Calculated properties

a free-standing (011) film of 8 cation layers cut from polar orthorhombic (Pca21) ZrO2 (polar axis c, with 1 × (O replaced by NH) on each face per 38 Å² cell) was studied in r²SCAN+rVV10 (remark: not checked against measurements; it may have no barrier to the lower form; only metastable), where its average interatomic distance from N to its 4 cation neighbours inside the film equals 2.14 Å and its average Bader charge of N coordinated by 4 cations in the film interior equals -1.67 e.